First-principles data

Mn/Al(111) (single adatom, 1.5% biaxial tensile strain) / RPBE (remark: not checked against measurements) / hopping diffusion barrier in the easiest direction: 0.039 eV
Ni/Mo(110) (single adatom, 1.5% biaxial tensile strain) / r2SCAN+rVV10 (remark: not checked against measurements) / hopping diffusion barrier in the easiest direction: 0.417 eV